Calculated properties

| formula | case | theory | remark | net W growth per cycle (200 °C) [atoms/nm²] |
|---|---|---|---|---|
| thermal-mode ALD W on W(110) (precursor: WCl6, co-reactant: HCOOH) | doses: 10 Pa for 2 s then 100 Pa for 10 s, with 5 s purges | a mean-field microkinetic model on r2SCAN+rVV10//rev-vdW-DF2 (worse than guessing on published processes) | this model missed its lab check; saturation is unsure, as dense layers rebuild the surface; no growth of W, with solid WCl3 favoured; that may be false, as this functional puts deposition too far uphill | 0.00 |